DFT results

When the Y-Ga pair (Y_Al–Ga_Al) in wurtzite AlN (charge +1, spin 1/2, about C1 symmetry, nucleus: N with 2 Al at 1.91 to 1.95 Å, 1 Ga at 1.97 Å and 1 Y at 2.20 Å, with the most spin) is calculated with hybrid DFT (HSE06), the isotropic hyperfine parameter A_iso of ¹⁴N is 26.8 MHz, the dipolar hyperfine coupling T of ¹⁴N (A∥ = A_iso + 2T) is 33.1 MHz, the ¹⁴N nuclear quadrupole coupling constant is 4.44 MHz, the asymmetry of the EFG tensor is 0.24, the spin-up minus spin-down electron count in the atom's Voronoi cell is 0.691 electrons and the s-orbital spin population in the atom's PAW sphere is 0.018 electrons.